Crystal; Space group; System; Theory; Result
Nb4CN3; Pm; -1% biaxial strain in the (100) plane; DFT (PBE); "electronic density of states near the Fermi level (within about 0.2 eV) 0.452 states/eV per atom; E(ε) − E(0) 1.643 meV/atom; half-trace of the in-plane stress tensor (compression negative) -1.908 GPa"
VCrB₇C; Pm; under biaxial strain of +0.75% in the (001) plane; DFT (PBE); electronic density of states near the Fermi level (within about 0.2 eV) 0.125 states/eV per atom